Calculated properties

## FeZrF7 (space group C2/m)
r2SCAN+U+rVV10 results
mass density: 4.13 g/cc
E_hull (compound itself excluded from the hull): 24 meV atom⁻¹

## ZnBe2Te3 (space group I-4m2, No. 119)
r2SCAN+rVV10 results
mass density: 5.32 g/cc
E_hull (compound itself excluded from the hull): 17 meV atom⁻¹
cohesive energy Ec: 3.30 eV/atom

## PtO(SO4) (space group P2_1/c, No. 14)
r2SCAN+rVV10 results
mass density: 6.09 g/cc
cohesive energy Ec: 4.29 eV/atom

## Y7B (space group Cmcm, No. 63)
r²SCAN results
mass density: 4.41 g/cc
E_hull (compound itself excluded from the hull): 22 meV atom⁻¹
cohesive energy Ec: 4.47 eV/atom
D(EF): 0.79 per eV per atom

## CuSc2TaN4 (space group P2_1/c, No. 14)
r²SCAN results
mass density: 6.75 g/cc
E_hull (compound itself excluded from the hull): 44 meV atom⁻¹
cohesive energy Ec: 6.35 eV/atom

## MgZn3Se4 (space group Pmn21)
r²SCAN results
mass density: 4.71 g/cc
E_hull (compound itself excluded from the hull): 12 meV atom⁻¹
cohesive energy Ec: 3.02 eV/atom

## La2MgGeO6 (space group P2_1/c, No. 14)
r²SCAN results
mass density: 6.65 g/cc
E_hull (compound itself excluded from the hull): -26 meV atom⁻¹
cohesive energy Ec: 6.15 eV/atom

## Cs5Ca10Br2Cl2F21 (space group C2, No. 5)
GGA-PBEsol results
mass density: 3.85 g/cc
E_hull (compound itself excluded from the hull): 39 meV atom⁻¹

## NaCd4BiAs4 (space group P2/m, No. 10)
r2SCAN+rVV10 results
mass density: 6.71 g/cc
E_hull (compound itself excluded from the hull): 24 meV atom⁻¹
cohesive energy Ec: 2.34 eV/atom

## WTc4 (space group I4/m, No. 87)
r²SCAN results
mass density: 13.05 g/cc
E_hull (compound itself excluded from the hull): 118 meV atom⁻¹
cohesive energy Ec: 6.48 eV/atom
D(EF): 0.92 per eV per atom

## PbPdSe (space group P2_13, No. 198)
r²SCAN results
mass density: 9.71 g/cc
E_hull (compound itself excluded from the hull): 74 meV atom⁻¹
cohesive energy Ec: 3.59 eV/atom
D(EF): 0.30 per eV per atom

## FePd2Be3 (space group P4/mmm)
r²SCAN results
mass density: 7.84 g/cc
cohesive energy Ec: 4.40 eV/atom

## MgSnO (space group P3m1)
r2SCAN+rVV10 results
mass density: 5.64 g/cc
E_hull (compound itself excluded from the hull): 457 meV atom⁻¹
cohesive energy Ec: 4.27 eV/atom
D(EF): 0.21 per eV per atom

## PdAgGa2 (space group Amm2, No. 38)
r²SCAN results
mass density: 9.01 g/cc
E_hull (compound itself excluded from the hull): 35 meV atom⁻¹
cohesive energy Ec: 3.47 eV/atom
D(EF): 0.22 per eV per atom

## In6B (space group P-1, No. 2)
r²SCAN results
mass density: 6.91 g/cc
cohesive energy Ec: 2.89 eV/atom
D(EF): 0.38 per eV per atom

## Cr2SnBi4 (space group P-3m1, No. 164)
r2SCAN+rVV10 results
mass density: 8.77 g/cc
E_hull (compound itself excluded from the hull): 69 meV atom⁻¹
cohesive energy Ec: 2.95 eV/atom
D(EF): 0.26 per eV per atom

## YCu3Ge2 (space group I4/mmm, No. 139)
r²SCAN results
mass density: 7.43 g/cc
E_hull (compound itself excluded from the hull): 11 meV atom⁻¹
cohesive energy Ec: 4.38 eV/atom
D(EF): 0.24 per eV per atom

## NiZn2Al (space group P3m1, No. 156)
r²SCAN results
mass density: 6.59 g/cc
E_hull (compound itself excluded from the hull): 80 meV atom⁻¹
cohesive energy Ec: 3.08 eV/atom
D(EF): 0.25 per eV per atom

## Rb2KP (space group F-43m, No. 216)
LAK results
mass density: 3.02 g/cc
E_hull (compound itself excluded from the hull): 42 meV atom⁻¹

## Zn3GeO5 (space group P2_1/c, No. 14)
r²SCAN results
mass density: 5.35 g/cc
E_hull (compound itself excluded from the hull): 33 meV atom⁻¹
cohesive energy Ec: 4.19 eV/atom

## K2BaTe2 (space group P4/nmm, No. 129)
r2SCAN+rVV10 results
mass density: 3.83 g/cc
E_hull (compound itself excluded from the hull): 67 meV atom⁻¹
cohesive energy Ec: 3.32 eV/atom

## Ca9Sn3O2 (space group P-3m1, No. 164)
r²SCAN results
mass density: 3.56 g/cc
E_hull (compound itself excluded from the hull): 20 meV atom⁻¹
cohesive energy Ec: 3.88 eV/atom

## LaMnNi2 (space group Pmmn, No. 59)
r²SCAN results
mass density: 7.28 g/cc
E_hull (compound itself excluded from the hull): 13 meV atom⁻¹
cohesive energy Ec: 4.38 eV/atom

## CsCr3O8 (space group P-3)
r2SCAN+U results
mass density: 3.53 g/cc
E_hull (compound itself excluded from the hull): -26 meV atom⁻¹